DFT results

| Crystal | Case | Method | Remark | Result |
|---|---|---|---|---|
| (CH3)3CN* → CH3C(CH2)(CH3)N* + H* on Si-terminated tetragonal MoSi2(112) with 16.9 preadsorbed Si atoms/nm² | 1.24 nm² surface supercell | rev-vdW-DF2 | not checked against measurements; the surface itself rearranges; the layer rearranges into a lower form than its reference; the layer has a lower arrangement that the search missed | ΔE of reaction with adsorbates at infinite separation -0.61 eV |
| *C2H2 + *O → *CHC + *OH on Ru(10-15) | - | rev-vdW-DF2 | not checked against measurements | ΔE of reaction with adsorbates at infinite separation -0.14 eV |
| the reaction SiCl2N(C(CH3)(NCH3))(CH3)* → SiClN(C(CH3)(NCH3))(CH3)* + Cl* on Sc/Si-terminated ScSi(010) (axes c < a < b) | - | rev-vdW-DF2 | not checked against measurements; the program warned about an electronic state | ΔE of reaction with adsorbates at infinite separation -1.10 eV |
| amorphous SiO2 with 4.1×10¹⁴ OH/cm² | reaction O-H* + Ru(PhEt)(Et-chd) → O-Ru(PhEt)(Et-chd·H)* (Ru(PhEt)(Et-chd) = (1-ethyl-1,4-cyclohexadiene)(ethylbenzene)ruthenium) at a full inhibitor layer of acetic acid (bound by AcOH + OH* → C2H3O2* + H2O; 3.4 per nm²), less one molecule per cell,, 1.45 nm² surface unit cell | optB88-vdW//r2SCAN+rVV10 | not checked against measurements; a spectator ligand has slipped on or left its metal; one patch of a glass that a learned potential made; the slab has a lower form | ΔE_rxn (separated reactants → adsorbed products) -0.38 eV |
| the reaction Ta(CH3)3Cl* + AlH(CH3)2Cl* → Ta(CH3)4Cl* + AlH(CH3)Cl* on Al-terminated Al3Ta(110) | - | RPBE//rev-vdW-DF2 | this method puts whole depositions too far uphill | ΔE of reaction with adsorbates at infinite separation 0.95 eV |
| otherwise H-covered Ge (001)-2×1 surface with −3.0% in-plane lattice strain | reaction Cl* + H* → HCl(g) (recombinative desorption) with one atom from each of two neighbouring top atoms that aren't dimerised (GeH-Cl and GeH-H), surface cell area 2.41 nm² | RPBE//r2SCAN+rVV10 | not checked against measurements | reaction energy ΔEr to the isolated products 0.05 eV; ΔEr to the adsorbed product state, prior to desorption 0.13 eV; E_des (product) -0.07 eV |
| splitting of surface-bound (CH3)3CNH2 into surface-bound CH3C(CH2)(CH3)NH2 and one hydrogen adatom on the (001) face of beta-Mo2N terminated by molybdenum and nitrogen | - | rev-vdW-DF2 | not checked against measurements | ΔE of reaction with adsorbates at infinite separation -0.20 eV |
| amorphous TiO2 with 4.1×10¹⁴ OH/cm² | reaction O-H* + HfCp2Cl2 → O-Hf(C5H5)Cl2* + CpH (with further changes of bonds; HfCp2Cl2 = dichlorobis(cyclopentadienyl)hafnium), 1.46 nm² surface unit cell | HSE06-D3(BJ)//r2SCAN+rVV10 | not checked against measurements; one patch of a glass that a learned potential made; other bonds change too | ΔEr for non-interacting reactants going to non-interacting products -1.22 eV; byproduct desorption energy, E_des 0.04 eV |
| dissociation of adsorbed C2H5 into C2H4* and H* on Si-terminated t-WSi2(112) (tetragonal) | - | optB88-vdW//rev-vdW-DF2 | not checked against measurements | ΔE of reaction with adsorbates at infinite separation 0.25 eV |
| amorphous HfO2 with 6.7×10¹⁴ OH/cm² | reaction MoO2Cl2 → MoO2Cl* + Cl* at a full inhibitor layer of butylphosphonic acid (bound by BuPO3H2 + OH* → PC4H10O3* + H2O; 3.3 per nm²), 1.19 nm² surface unit cell | r2SCAN+rVV10 | not checked against measurements; one patch of a glass that a learned potential made | ΔE_rxn (separated reactants → adsorbed products) -0.85 eV |
| HCOOH* → HCOO* + H* on ethylbenzene-precovered Mo(110) (1.7 molecules/nm²) | 1.75 nm² cell, PhEt: ethylbenzene | r2SCAN+rVV10//rev-vdW-DF2 | not checked against measurements; the search may have missed a lower arrangement of the layer | ΔE of reaction with adsorbates at infinite separation -1.34 eV |
| reaction TiCpCl* → Ti(Cp)* + Cl* on Si-terminated C49-TiSi2(021) (axes a < c < b) | - | rev-vdW-DF2 | this method puts whole depositions too far uphill; the surface itself rearranges | ΔE of reaction with adsorbates at infinite separation -0.25 eV |
| SiClOH* → SiOH* + Cl* on the Si-terminated Mo3Si(110) surface | - | r2SCAN+rVV10//rev-vdW-DF2 | not checked against measurements | ΔE of reaction with adsorbates at infinite separation 0.09 eV |
| bare W(110) | reaction MoOCl4 → MoCl2* + O* + Cl* + Cl* (in which further bonds part too), 1.13 nm² cell | rev-vdW-DF2//r2SCAN+rVV10 | not checked against measurements | energy change from isolated reactants to adsorbed products, surface annealed -7.86 eV |
| bare Pt(111) surface | reaction MoO2Cl2 → MoOCl2* + O* (dissociative adsorption), surface cell area 1.07 nm² | rev-vdW-DF2//r2SCAN+rVV10 | not checked against measurements; its electronic state is in doubt | reaction energy relative to the separated reactants, product at the best site found -0.48 eV |
| the reaction HN(CH3)2* → N(CH3)2* + H* on N/Ti-terminated TiN(100) | - | RPBE//rev-vdW-DF2 | not checked against measurements | ΔE of reaction with adsorbates at infinite separation 0.55 eV |
| bond scission of adsorbed CH3C(CH2)OH that gives CH2C(CH2)OH* and H* on nickel (111) | - | rev-vdW-DF2 | not checked against measurements | ΔE of reaction with adsorbates at infinite separation -0.20 eV |
| AlN with an amorphous structure | reaction Al-N + HCl → Al-Cl + H-N of one molecule with one Al-N bond, for one 1.92 Å Al–N linkage taken as typical, its attacked Al having 4 bonds to N and its outgoing N bridging 4 Al at 102°, 106° and 124° to the linkage | r2SCAN on r2SCAN+rVV10 geometries | the same calculation in r2SCAN+rVV10 missed its lab check on reaction energies; a learned potential made the glass; other bonds change too; the search is unsure in glasses with a metal; the molecule falls apart with no barrier | energy change on reaction, starting from the free gas and the gas-free glass (negative when favoured) 2.60 eV |
| the reaction BH3* → BH2* + H* on Rh(211) | - | rev-vdW-DF2 | not checked against measurements | ΔE of reaction with adsorbates at infinite separation -0.42 eV |
| bare Cu(111) surface | reaction Hf(NEtMe)4 → C12H31HfN4* + H* (by C-H scission; Hf(NEtMe)4 = tetrakis(ethylmethylamido)hafnium) at a full inhibitor layer of pyridine (bound by pyridine → C5H4N* + ½ H2; 4.7 per nm²), 1.48 nm² surface unit cell | r2SCAN+rVV10 | not checked against measurements; the inhibitors move aside, over an unknown barrier | ΔE_rxn (separated reactants → adsorbed products) 1.56 eV |
| elementary step Rh(C2H5)Cl2* + H* → RhCl2* + C2H6* on Al/Rh-terminated RhAl(110) | - | rev-vdW-DF2 | this method puts whole depositions too far uphill | ΔE of reaction with adsorbates at infinite separation -0.38 eV |
| *HCN → *CH + *N on the Al/Ir-terminated IrAl(110) facet | - | optB88-vdW//rev-vdW-DF2 | not checked against measurements | ΔE of reaction with adsorbates at infinite separation 0.32 eV |
| the reaction Al(N(CH3)2)* + H* → Al* + HN(CH3)2* on Al-terminated Al3Ti(110) | - | optB88-vdW//rev-vdW-DF2 | this method puts whole depositions too far uphill | ΔE of reaction with adsorbates at infinite separation -0.01 eV |
| amorphous Al2O3 with 7.2 OH per nm² | reaction O-H* + Mo(NtBu)2(NMe2)2 → O-Mo(NtBu)2(NMe2)* + HNMe2 (Mo(NtBu)2(NMe2)2 = bis(tert-butylimido)bis(dimethylamido)molybdenum), 2.22 nm² cell | r2SCAN+rVV10 | not checked against measurements; one patch of a glass that a learned potential made; the path is probably at a poor site; the slab has a lower form | ΔE_rxn (separated reactants → adsorbed products) -1.37 eV; ΔEr for non-interacting reactants going to non-interacting products -0.19 eV; byproduct desorption energy, E_des 1.18 eV |
| Langmuir–Hinshelwood step Ni(CH2CHCH2)* + H* → Ni* + CH3CHCH2* on Si-terminated NiSi2(111) | - | optB88-vdW//rev-vdW-DF2 | this method puts whole depositions too far uphill | ΔE of reaction with adsorbates at infinite separation 0.11 eV |
| elementary step *AlH(Me-amd) → *AlH + *Me-amd on the Al/Co termination of CoAl(110) | Me-amd: N,N'-dimethylacetamidinate | RPBE//rev-vdW-DF2 | this method puts whole depositions too far uphill | ΔE of reaction with adsorbates at infinite separation 1.38 eV |
| (001)-(2×1) surface of Si0.25Ge0.75, hydrogen-terminated away from the reaction site | reaction Ge2H6(g) → GeH3* + GeH3* (dissociative adsorption) at the two atoms of one dimer (bare Si and bare Si), surface cell area 2.51 nm² | r2SCAN+rVV10 | not checked against measurements; one random arrangement of the alloy; other bonds change too; the product isn't quite the equation's | E_rxn (product vs. separated reactants) -1.29 eV |
| *CH2CC → *CHCC + *H on the Co/Si-terminated CoSi(100) facet | - | optB88-vdW//rev-vdW-DF2 | not checked against measurements | ΔE of reaction with adsorbates at infinite separation 0.18 eV |
| the reaction cyclo[C(CHCH3)CHCHCHCH]* + O* → cyclo[C(CHCH2)CHCHCHCH]* + OH* on Ir(111) | - | optB88-vdW//rev-vdW-DF2 | not checked against measurements | ΔE of reaction with adsorbates at infinite separation 0.22 eV |
| F-terminated Si0.5Ge0.5(100)-(2×1) surface with one F per dimer atom | etch step (*Si)SiF3 → *SiF + SiF2(g) (SiF2 leaving; once the site has reacted with 2 F2), Si centre initially coordinated by F at 1.56, 1.59 and 1.60 Å and by Si at 2.34 Å, 1.22 nm² supercell | HSE06-D3(BJ)//r2SCAN+rVV10 | r2SCAN+rVV10 missed its lab check on desorption; one random arrangement of the alloy | overall reaction energy to the desorbed products 2.52 eV |
| reaction TiCpCl2* + AlH3Cl* → TiHCpCl2* + AlH2Cl* on Al-terminated γ-TiAl(110) | - | rev-vdW-DF2 | this method puts whole depositions too far uphill; a bond is so stretched that an adsorbate may be little more than its pieces | ΔE of reaction with adsorbates at infinite separation -0.04 eV |
| conversion of adsorbed AlCl3 and adsorbed ScCl3 into adsorbed AlCl4 and adsorbed ScCl2 on Al/Sc-terminated Al3Sc(111) | - | optB88-vdW//rev-vdW-DF2 | this method puts whole depositions too far uphill | ΔE of reaction with adsorbates at infinite separation 1.25 eV |